Calculated properties

At the r²SCAN level, a neutral Ba vacancy in Ba6ZrS8 (Fm-3m) (30-atom cell) shows a net spin moment of the cell of 2 μB and a largest spin moment on one atom of 0.308 μB.
At the r2SCAN+rVV10 level, a vanadium-for-Ge substitution in germanium(IV) sulfide (I4̄2d) (1 in 16) shows a net spin moment of the cell of 1 μB and a largest spin moment on one atom of 0.928 μB.
At the r2SCAN+D3(BJ) level, a neutral Se-on-P antisite in AlPSe3 (C2/m) (30-atom cell) (remark: doubtful) shows a net spin moment of the cell of 1 μB and a largest spin moment on one atom of 0.213 μB.
At the optPBE-vdW level, a neutral Cu interstitial in ScMnF5 (C2/c) (28-atom cell) shows a net spin moment of the cell of 19 μB and a largest spin moment on one atom of 4.578 μB.
According to HISS, Ge substituting for Nb in NbAsO5 (P4/n) (1 in 8) has a net spin moment of the cell of 1 μB and a largest spin moment on one atom of 0.869 μB.
At the r²SCAN level, a neutral Sc vacancy in Mg2ScTaO6 (R3) (40-atom cell) shows a net spin moment of the cell of 3 μB and a largest spin moment on one atom of 0.718 μB.
According to r²SCAN, neutral interstitial P (Pᵢ) in AlIn₃PSb₃ (Pmm2) (32-atom cell) has a net spin moment of the cell of 1 μB and a largest spin moment on one atom of 0.217 μB.
According to r2SCAN+D3(BJ), a C-for-O substitution (C_O) (site 1 of 2) in trirutile zinc tantalate (1 in 24) has a net spin moment of the cell of 2 μB and a largest spin moment on one atom of 1.016 μB.